When Te3SeO8 (Ama2, orthorhombic) is calculated with r2SCAN+D3(BJ) (remark: doubtful: the cell and its end members may not have kept one structure), the mixing enthalpy with respect to P42/mbc SeO2 and P42/mbc TeO2 is -0.492 meV/atom. We ran r2SCAN+D3(BJ) on TeSe3O8 (Ama2, orthorhombic) (remark: doubtful: the cell and its end members may not have kept one structure) and found that its mixing enthalpy with respect to P42/mbc SeO2 and P42/mbc TeO2 is 2.987 meV/atom.